a bilayer of PtSSe (S-Pt-Se from the bottom) midway between AbC AbC and AbC BcA stacking, sites lettered from the bottom, anions in capitals by r²SCAN+rVV10 (remark: not checked against measurements) -> energy relative to AbC AbC stacking 32.76 meV per unit cell, interlayer spacing between the facing atomic planes 3.126 Å, electrostatic potential step (vacuum above minus below) 1278.0 mV
parallel bilayer of CdCl2 on ZrSe2 in AbC CaB stacking, sites lettered from the bottom, anions in capitals, strained to a common lattice by DFT-LDA (remark: not checked against measurements) -> energy relative to AbC AbC stacking 57.47 meV per unit cell, interlayer spacing between the facing atomic planes 3.547 Å, electrostatic potential step (vacuum above minus below) 114.3 mV
bilayer ZnI2 in the CdI2 structure, parallel, AbC BcA stacked, sites lettered from the bottom, anions in capitals by HSE06-D3(BJ) on r²SCAN+rVV10 geometries (remark: not checked against measurements; sensitive to the layer spacing, which this method didn't relax) -> energy relative to AbC AbC stacking 4.71 meV per unit cell
parallel bilayer of CdI2-type ZnBr2 on HfSe2 in AbC CaB stacking, sites lettered from the bottom, anions in capitals, strained to a common lattice by r²SCAN+rVV10 (remark: not checked against measurements) -> energy relative to AbC AbC stacking 64.81 meV per unit cell, interlayer spacing between the facing atomic planes 3.814 Å, electrostatic potential step (vacuum above minus below) 88.0 mV
bilayer of BiTeBr (Br-Bi-Te from the bottom) on BiTeBr (Te-Bi-Br from the bottom) in AbC BcA stacking, sites lettered from the bottom, anions in capitals by optB86b-vdW (remark: not checked against measurements; sensitive to the choice of valence shells) -> energy relative to AbC AbC stacking 2.45 meV per unit cell, interlayer spacing between the facing atomic planes 2.970 Å
HfSSe monolayer (Se-Hf-S from the bottom) on SnS2, the upper layer displaced by 5/6 of the long diagonal of the cell relative to AbC CaB stacking, sites lettered from the bottom, anions in capitals, strained to a common lattice, AbC AbC is at 1/3 by r²SCAN+rVV10 (remark: not checked against measurements) -> energy relative to AbC AbC stacking 51.18 meV per unit cell, interlayer spacing between the facing atomic planes 3.493 Å, electrostatic potential step (vacuum above minus below) 6.9 mV
bilayer of BiTeCl (Cl-Bi-Te from the bottom) on BiTeCl (Te-Bi-Cl from the bottom) in AbC CaB stacking, sites lettered from the bottom, anions in capitals by r²SCAN+rVV10 (remark: not checked against measurements) -> energy relative to AbC AbC stacking 82.14 meV per unit cell, interlayer spacing between the facing atomic planes 3.614 Å
AbC CaB-stacked SnSSe on SnSe2, with SnSSe ordered S-Sn-Se from the bottom, sites lettered from the bottom, anions in capitals, strained to a common lattice by DFT-LDA (remark: not checked against measurements) -> energy relative to AbC AbC stacking 102.20 meV per unit cell, interlayer spacing between the facing atomic planes 3.633 Å, electrostatic potential step (vacuum above minus below) 296.0 mV